Simulation summary

* a-Ta2O5 (4.7 OH/nm²), Cl atom (in ClH2Si; bonded to Si; accepting an H bond from O) of reacted SiH2Cl2 (split into ClH2Si (on O) and Cl (on Ta)), 0.79 nm⁻² coverage: r²SCAN+rVV10 (remark: one small patch, and a learned potential made the glass; the surface is metastable, as it has a lower form; other products may be lower) Cl–Si bond length 2.08 Å, accepted H-bond length (H···acceptor, O donor) 2.40 Å, vertical position with respect to the top non-H surface atom prior to adsorption 1.1 Å
* bare monoclinic ZrO2(-111), Cl atom (bonded to Si) of intact adsorbed SiH2Cl2, coverage 0.75 per nm²: r²SCAN+rVV10 (remark: at best metastable, as a reacted form is lower) Cl–Si bond length 2.18 Å, vertical position with respect to the top non-H surface atom prior to adsorption 2.0 Å
* clean β-Si3N4(10-10) surface, Cl atom (bonded to Si of the surface; one of 2 alike) of reacted SiCl4 (split into Cl2Si (on N) and 2 × Cl (on Si)), 0.76 nm⁻² coverage: r²SCAN+rVV10 (remark: other products may be lower) Cl–Si bond length to the surface 2.04 Å, vertical position with respect to the top non-H surface atom prior to adsorption 2.5 Å